compound; method; remark; E_ads (free-atom reference) after it has entered or rearranged the surface [eV]
a single Ta adatom at a close-packed step of Cu(100); r2SCAN+rVV10; "this method missed its lab check on metal adatoms; functionals disagree on its spin; one such structure, met by chance"; -6.243
isolated Cu adatom on Co(0001) covered with 0.25 ML of Cl; RPBE; "the same calculation in r2SCAN+rVV10 missed its lab check on metal adatoms; a lower site may have been missed; the added element's arrangement is assumed; one such structure, met by chance"; -2.379
isolated W adatom at the A step of stepped Pd(111) (square microfacet); DFT (PBEsol); "the same calculation in r2SCAN+rVV10 missed its lab check on metal adatoms; one such structure, met by chance"; -9.821
single Al adatom at a B-type step on Al(111) with Ni in every other edge site; r2SCAN+rVV10; "this method missed its lab check on metal adatoms; the clean slab's structure differs between functionals; the added element's arrangement is assumed; one such structure, met by chance"; -3.772
a single Pt adatom on Pt(111) with a quarter monolayer of Cl; DFT (PBEsol); "the same calculation in r2SCAN+rVV10 missed its lab check on metal adatoms; the clean slab's structure differs between functionals; the added element's arrangement is assumed; one such structure, met by chance"; -6.265
Ta monomer at a close-packed step on V(110); DFT (PBEsol); "the same calculation in r2SCAN+rVV10 missed its lab check on metal adatoms; one such structure, met by chance"; -8.541